compound  symmetry  case  functional  result
CoP2  P21/c  (010) surface, ending in P over Co  r²SCAN  outward relaxation of surface P atoms relative to the slab center -0.01 Å
Ta6Fe7  R-3m  (01-12) surface, ending in half a plane of Fe over Ta, Fe and Ta2Fe2  r²SCAN  outward relaxation of surface Fe atoms relative to the slab center -0.11 Å
SnCa2Se3  Immm  (001) surface plane, top layer half a plane of SnSe, then CaSe  r2SCAN+rVV10  outward relaxation of surface Sn atoms relative to the slab center -0.28 Å; outward relaxation of surface Se atoms relative to the slab center -0.12 Å
EuGe2  Cmmm  (110) surface plane, top layer Ge, then Eu  r²SCAN  outward relaxation of surface Ge atoms relative to the slab center -0.22 Å
C5H10CuO6  P2_1  (10-1) surface plane, top layer H (out of H3O4), then H2O4 (out of H3O4) and H  r2SCAN+rVV10  outward relaxation of surface H atoms relative to the slab center -0.13 Å
CsFe3Se2O6F6  P-3m1  (10-12) surface plane, top layer F, then O  r2SCAN+U  outward relaxation of surface F atoms relative to the slab center -0.04 Å
Ba4GeSiS8  Pmc2_1  (110) surface plane, top layer 2 S (out of Ba2GeSiS4), then Ba2GeSiS2 (out of Ba2GeSiS4) and 3 S  r2SCAN+rVV10  outward relaxation of surface S atoms relative to the slab center -0.02 Å
Nb3FeS6  P6_322  (10-10) surface plane, top layer FeNb2S4, then Nb2S4  r²SCAN  outward relaxation of surface Nb atoms relative to the slab center -0.28 Å; outward relaxation of surface Fe atoms relative to the slab center -0.48 Å
MgCaOS  Pca2_1  (100) surface plane, top layer Mg, then O  r²SCAN  outward relaxation of surface Mg atoms relative to the slab center -0.27 Å
NbY3O7  P-1  (102) surface plane, top layer O, then O and O  r²SCAN  outward relaxation of surface O atoms relative to the slab center 0.00 Å
HoCd2  P6/mmm  (10-10) surface, ending in Cd over Ho  r²SCAN  outward relaxation of surface Cd atoms relative to the slab center 0.10 Å
BeZnSe2  P-4m2  (001) surface plane, top layer half a plane of Zn, then Se  r²SCAN  outward relaxation of surface Zn atoms relative to the slab center -1.09 Å
CaMg2As2  P-3m1  (10-12) surface, ending in half a plane of Ca over Mg  r²SCAN  outward relaxation of surface Ca atoms relative to the slab center -0.23 Å
SnMgHo  I4/mmm  (101) surface plane, top layer half a plane of Mg, then Ho  r²SCAN  outward relaxation of surface Mg atoms relative to the slab center 0.00 Å
Sc5Ge3S  P6_3/mcm  (11-22) surface plane, top layer Ge, then 2 Sc  r²SCAN  outward relaxation of surface Ge atoms relative to the slab center -0.31 Å
Ba6TeSe2S3  C2/m  (100) surface plane, top layer Ba, then BaSeS  r2SCAN+rVV10  outward relaxation of surface Ba atoms relative to the slab center -0.04 Å
RuSc2Si2  C2/m  (010) surface plane, top layer RuSc2Si2, then RuSc2Si2  r²SCAN  outward relaxation of surface Ru atoms relative to the slab center -0.08 Å
WNa5O4N  Cmc2_1  (110) surface plane, top layer NaO, then NaO and NaWO  r²SCAN  outward relaxation of surface O atoms relative to the slab center -0.07 Å; outward relaxation of surface Na atoms relative to the slab center 0.06 Å
Ge4Te3Se  P2/c  (010) surface plane, top layer 2 Te, then 2 Ge  r2SCAN+rVV10  outward relaxation of surface Te atoms relative to the slab center 0.10 Å
groatite (NaCaMn2H2P3O12)  -  (010) surface plane, top layer half a plane of H4O4, then Na  r2SCAN+U  outward relaxation of surface H atoms relative to the slab center -0.06 Å; outward relaxation of surface O atoms relative to the slab center -0.02 Å
PtCaSi  Pnma  (001) surface plane, top layer Ca, then Pt  r²SCAN  outward relaxation of surface Ca atoms relative to the slab center 0.06 Å
Ir4TbB4  P4_2/n  (100) surface plane, top layer half a plane of Tb, then Ir  r²SCAN  outward relaxation of surface Tb atoms relative to the slab center -0.43 Å
15R-SiC  R3m  (11-20) surface plane, top layer SiC, then SiC  r²SCAN  outward relaxation of surface C atoms relative to the slab center -0.02 Å; outward relaxation of surface Si atoms relative to the slab center -0.23 Å
Bi3Sc5S  P6_3/mcm  (0001) surface plane, top layer half a plane of Sc2S, then Sc3Bi3  r²SCAN  outward relaxation of surface Sc atoms relative to the slab center -0.21 Å; outward relaxation of surface S atoms relative to the slab center -0.10 Å